Simulation summary

When trigonal ZrSSe [P3m1, #156] (+3% biaxial (0001) strain at constant perpendicular cell length) is calculated with MS1, the calculated direct gap Eg,dir is 1.493 eV.
When tetragonal Sc2InN3 [I4/mmm, #139] (+2.25% biaxial (001) strain at constant perpendicular cell length) is calculated with HSE, the calculated direct gap Eg,dir is 1.697 eV.
When hexagonal NaLuO2 [P63/mmc, #194] (uniaxial [1-100] strain of +1%) is calculated with B1WC, the calculated direct gap Eg,dir is 4.971 eV.
When orthorhombic GaAl2P2Sb [Imm2, #44] (constrained to the GaAl2P2As lattice) is calculated with HSE, the calculated direct gap Eg,dir is 1.453 eV.
When rhombohedral CO2 [R-3m, #166] is calculated with DD-PBE0, the calculated direct gap Eg,dir is 12.79 eV.
When monoclinic Bi3SbO2Se4 [Cm, #8] is calculated with evGW@r2SCAN, the calculated direct gap Eg,dir is 1.774 eV.
When tetragonal InAlSb2 [P-4m2, #115] ((001) plane strained biaxially by +0.8%) is calculated with DFT-LDA, the calculated direct gap Eg,dir is 0.310 eV.
When rhombohedral MgZn4Se2Te3 [R3m, #160] (uniaxial [1-100] strain of +1%) is calculated with AM05, the calculated direct gap Eg,dir is 0.582 eV.